compound	symmetry	case	theory	remark	result
trigonal ditantalum carbide	P-3m1	Nb hopping between interstitial positions	RPBE on r²SCAN geometries	not checked against measurements; a lower, disordered structure isn't counted	Em in the (001) plane 2.49 eV; migration barrier in all three dimensions 2.92 eV; solution energy at the highest saddle point, relative to bulk Nb 10.63 eV
cubic metallic silver	Fm-3m	vacancy-mediated migration of Hf, substituting for Ag, as a complex with a vacant Ag site	PBEsol on r²SCAN geometries	the same calculation in r2SCAN missed its lab check on differences between solutes	Ea for diffusion, equilibrium cv 2.05 eV; activation energy for diffusion with a frozen-in vacancy concentration 1.06 eV